DFT results

formula; symmetry; case; theory; remark; result
ferroelectric LiNbO₃; R3c; Hᵢ center; HSE06; -; "distance between H and its nearest neighbor O in the +1 charge state 0.97 angstrom; distance between H and its nearest neighbor O in the 0 charge state 0.97 angstrom; distance between H and its nearest neighbor Nb in the -1 charge state 1.70 angstrom"
zircon-type HfSiO₄; -; Hᵢ center; DD-RSH-CAM; -; "distance between H and its nearest neighbor O in the +1 charge state 0.98 angstrom; distance between H and its nearest neighbor Si in the -1 charge state 1.60 angstrom"
cubic La₂O₃; -; Hᵢ center; HSE06; this charge state isn't settled; "distance between H and its nearest neighbor O in the +1 charge state 0.97 angstrom; distance between H and its nearest neighbor La in the -1 charge state 2.44 angstrom"
tetragonal PbTiO₃; P4mm; Hᵢ center; r2SCAN; -; "distance between H and its nearest neighbor O in the +1 charge state 0.98 angstrom; distance between H and its nearest neighbor Ti in the -1 charge state 1.67 angstrom"
C-type Sc₂O₃; -; Hᵢ center; DD-RSH-CAM; -; "distance between H and its nearest neighbor O in the +1 charge state 0.97 angstrom; distance between H and its nearest neighbor Sc in the -1 charge state 2.10 angstrom"
Aurivillius-phase SrBi₂Ta₂O₉; Cmc2₁; Hᵢ center; HSE06; -; distance between H and its nearest neighbor O in the +1 charge state 0.96 angstrom
ZnInGaO₄; R3m; Hᵢ center; r2SCAN; -; distance between H and its nearest neighbor O in the +1 charge state 0.98 angstrom
Dy2O3; Ia-3; interstitial H; DD-RSH-CAM; this charge state isn't settled; "distance between H and its nearest neighbor O in the +1 charge state 0.97 angstrom; distance between H and its nearest neighbor Dy in the -1 charge state 2.30 angstrom"